RuAl thermal ALD (RuO4/purge/Al(CH3CH(CH2)CH3)3/purge) on Al-terminated RuAl(100), doses: 10 Pa for 2 s then 100 Pa for 10 s, with 5 s purges by a mean-field microkinetic model on r²SCAN+rVV10//rev-vdW-DF2 (worse than guessing on published processes) (remark: this model missed its lab check; saturation is unsure, as dense layers rebuild the surface; the cycles deposit an excess of the co-reactant's metal, off the film's composition, with solid Al2O3 favoured; the co-reactant alone keeps depositing its own metal) → net Al GPC at 200 °C 1900 atoms/nm², net Ru GPC at 200 °C 4.6 atoms/nm²
thermal ALD of NiAl on Al/Ni-terminated NiAl(110) from Ni(tmeda)Cl2, then Al(C2H5)3, doses: 10 Pa for 2 s then 100 Pa for 10 s, with 5 s purges, tmeda: tetramethylethylenediamine by a mean-field microkinetic model on r²SCAN+rVV10//rev-vdW-DF2 (worse than guessing on published processes) (remark: this model missed its lab check; the model has no sink for the precursor's carbon, so any that stays limits growth; the precursor may be bound too weakly, as this method favours another spin; no growth of NiAl, with solid AlN favoured; that may be false, as this functional puts deposition too far uphill; not yet steady) → net Al GPC at 400 °C 0.063 atoms/nm², net Ni GPC at 400 °C 0.00 atoms/nm²
thermal ALD of Al3Ti on Al-terminated Al3Ti(110) from TiCpCl3, then AlH(CH3)2, doses: 10 Pa for 2 s then 100 Pa for 10 s, with 5 s purges by a mean-field microkinetic model on RPBE//rev-vdW-DF2 (worse than guessing on published processes) (remark: this model missed its lab check; the model has no sink for the precursor's carbon, so any that stays limits growth; the cycles deposit an excess of the co-reactant's metal, with solid Al4C3 favoured; the co-reactant alone keeps depositing its own metal) → net Al GPC at 200 °C 11000 atoms/nm², net Ti GPC at 200 °C 0.00 atoms/nm²
thermally activated (plasma-free) ALD of RhAl on RhAl(110) exposing both Al and Rh, half-cycles in the order RhCl3, Al(C2H5)3, doses: 10 Pa for 2 s then 100 Pa for 10 s, with 5 s purges by a mean-field microkinetic model on r²SCAN+rVV10//rev-vdW-DF2 (worse than guessing on published processes) (remark: this model missed its lab check; growth from the precursor alone may be false; saturation is unsure, as dense layers rebuild the surface; no growth of RhAl; that may be false, as this functional puts deposition too far uphill) → net Al GPC at 100 °C 0.00 atoms/nm², net Rh GPC at 100 °C 0.00 atoms/nm²
thermal ALD of CuAl2 on Al-terminated θ-CuAl2(001) from [Cu(iPr-amd)]2, then Al(C2H5)3, doses: 10 Pa for 2 s then 100 Pa for 10 s, with 5 s purges, iPr-amd: N,N'-diisopropylacetamidinate by a mean-field microkinetic model on rev-vdW-DF2 (worse than guessing on published processes) (remark: this model missed its lab check; the precursor already loosens a ligand as it lands; the model has no sink for the precursor's carbon, so any that stays limits growth; saturation is unsure, as dense layers rebuild the surface; no growth of CuAl2, with solid C favoured; that may be false, as this functional puts deposition too far uphill) → net Al GPC at 200 °C 0.00 atoms/nm², net Cu GPC at 200 °C 0.00 atoms/nm²
thermally activated (plasma-free) ALD of IrAl on IrAl(110) exposing both Al and Ir, half-cycles in the order Ir(CH2CHCH2)(CO)3, Al(CH3)3, doses: 10 Pa for 2 s then 100 Pa for 10 s, with 5 s purges by a mean-field microkinetic model on r²SCAN+rVV10//rev-vdW-DF2 (worse than guessing on published processes) (remark: this model missed its lab check; growth from the precursor alone may be false; the model has no sink for the precursor's carbon, so any that stays limits growth; the cycles deposit an excess of the co-reactant's metal, with solid C favoured; the co-reactant alone keeps depositing its own metal) → net Al GPC at 400 °C 1.8 atoms/nm², net Ir GPC at 400 °C 0.12 atoms/nm²
thermal ALD of Al3Sc on Al/Sc-terminated Al3Sc(111) from Sc(MeCp)3, then Al(CH3CH(CH2)CH3)3, doses: 10 Pa for 2 s then 100 Pa for 10 s, with 5 s purges by a mean-field microkinetic model on RPBE//rev-vdW-DF2 (worse than guessing on published processes) (remark: this model missed its lab check; growth from the precursor alone may be false; the precursor already loosens a ligand as it lands; the model has no sink for the precursor's carbon, so any that stays limits growth; no growth of Al3Sc; that may be false, as this functional puts deposition too far uphill) → net Al GPC at 400 °C 0.00 atoms/nm², net Sc GPC at 400 °C 0.00 atoms/nm²
thermal ALD of TiAl on Al-terminated γ-TiAl(110) from Ti(N(CH3)2)3Cp, then AlH3(N(CH3)3), doses: 10 Pa for 2 s then 100 Pa for 10 s, with 5 s purges by a mean-field microkinetic model on RPBE//rev-vdW-DF2 (worse than guessing on published processes) (remark: this model missed its lab check; the model has no sink for the precursor's carbon, so any that stays limits growth; some by-products' volatility is assumed; saturation is unsure, as dense layers rebuild the surface; the cycles deposit an excess of the co-reactant's metal; the co-reactant alone keeps depositing its own metal) → net Al GPC at 300 °C 17 atoms/nm², net Ti GPC at 300 °C 0.00 atoms/nm², net Al GPC at 400 °C 570 atoms/nm², net Ti GPC at 400 °C 0.00 atoms/nm²
thermal ALD of Al3Ta on Al-terminated Al3Ta(110) from TaCp(CO)4, then Al(CH3)2Cl, then H2, doses: 10 Pa for 2 s then 100 Pa for 10 s then 100 Pa for 10 s, with 5 s purges by a mean-field microkinetic model on optB88-vdW//rev-vdW-DF2 (worse than guessing on published processes) (remark: this model missed its lab check; the model has no sink for the precursor's carbon, so any that stays limits growth; no growth of Al3Ta, with solid TaC favoured; that may be false, as this functional puts deposition too far uphill) → net Al GPC at 100 °C 0.00 atoms/nm², net Ta GPC at 100 °C 0.00 atoms/nm², net Al GPC at 200 °C 0.00 atoms/nm², net Ta GPC at 200 °C 0.00 atoms/nm², net Al GPC at 400 °C 0.00 atoms/nm², net Ta GPC at 400 °C 0.00 atoms/nm²
thermal ALD of CoAl on Al/Co-terminated CoAl(110) from Co(EtCp)2, then AlH(CH3)2, doses: 10 Pa for 2 s then 100 Pa for 10 s, with 5 s purges by a mean-field microkinetic model on r²SCAN+rVV10//rev-vdW-DF2 (worse than guessing on published processes) (remark: this model missed its lab check; the model has no sink for the precursor's carbon, so any that stays limits growth; the slab's lower magnetic state isn't used; no growth of CoAl, with solid C favoured; that may be false, as this functional puts deposition too far uphill; the co-reactant alone keeps depositing its own metal; not yet steady) → net Al GPC at 200 °C 0.27 atoms/nm², net Co GPC at 200 °C 0.00 atoms/nm²